Simulation summary

| compound | space group | system | method | remark | result |
|---|---|---|---|---|---|
| wurtzite AlN | P63mc | C on N's site next to Hf on Al's site, charge +1, spin 1/2, about C3v symmetry, nucleus: N with 4 Al at 1.90 to 1.95 Å, 5.09 Å from the atom with the most spin | PBEsol on HSE06 geometries | - | ¹⁴N isotropic hyperfine coupling constant 0.26 MHz; axial part b of the ¹⁴N hyperfine interaction (A∥ = a_iso + 2b) 0.53 MHz; CQ(¹⁴N) 0.48 MHz; net unpaired spin inside the atomic Voronoi polyhedron 0.010 electrons |
| wurtzite GaN | P6_3mc | indium–lithium defect pair (InGa–LiGa), charge -1, spin 1/2, about Cs symmetry, nucleus: N with 4 Ga at 1.95 to 1.96 Å, 2.98 Å from the atom with the most spin, mean of 2 alike | PBEsol on HSE06 geometries | - | ¹⁴N isotropic hyperfine coupling constant 2.81 MHz; axial part b of the ¹⁴N hyperfine interaction (A∥ = a_iso + 2b) 2.64 MHz; CQ(¹⁴N) 0.22 MHz; net unpaired spin inside the atomic Voronoi polyhedron 0.049 electrons |
| cubic BN | F-43m | antisite boron on the nitrogen sublattice (BN), charge -1, spin 1/2, about C3v symmetry, nucleus: N with 4 B at 1.55 to 1.57 Å, 2.64 Å from the atom with the most spin, mean of 3 alike | r2SCAN on HSE06 geometries | in a test radical the isotropic part was over 25% off the all-electron value | ¹⁴N isotropic hyperfine coupling constant 6.61 MHz; axial part b of the ¹⁴N hyperfine interaction (A∥ = a_iso + 2b) 1.93 MHz |
| beta-N4Si3 | - | hafnium–magnesium defect pair (HfSi–MgSi), charge -1, spin 1/2, about Cs symmetry, nucleus: N with 3 Si at 1.72 to 1.74 Å, 2.73 Å from the atom with the most spin, mean of 2 alike | PBEsol on HSE06 geometries | - | ¹⁴N isotropic hyperfine coupling constant 1.06 MHz; axial part b of the ¹⁴N hyperfine interaction (A∥ = a_iso + 2b) 1.39 MHz; CQ(¹⁴N) -2.11 MHz; net unpaired spin inside the atomic Voronoi polyhedron 0.023 electrons |
| Si2N2O | Cmc21 | B on Si's site next to N on O's site, charge -1, spin 1/2, about C1 symmetry, nucleus: N with 3 Si at 1.71 to 1.74 Å, 2.72 Å from the atom with the most spin | DD-PBE0 on HSE06 geometries | - | ¹⁴N isotropic hyperfine coupling constant 8.35 MHz; axial part b of the ¹⁴N hyperfine interaction (A∥ = a_iso + 2b) 1.95 MHz; CQ(¹⁴N) -2.16 MHz; net unpaired spin inside the atomic Voronoi polyhedron 0.033 electrons |
| corundum (Al2O3) | - | magnesium–nitrogen defect pair (MgAl–NO), charge 0, spin 1, about C1 symmetry, nucleus: N with 3 Al at 1.91 to 2.25 Å and 1 Mg at 2.30 Å, part of the defect and with the most spin | DD-PBE0 on HSE06 geometries | - | ¹⁴N isotropic hyperfine coupling constant 15.5 MHz; axial part b of the ¹⁴N hyperfine interaction (A∥ = a_iso + 2b) -20.6 MHz; CQ(¹⁴N) -6.47 MHz; net unpaired spin inside the atomic Voronoi polyhedron 1.629 electrons |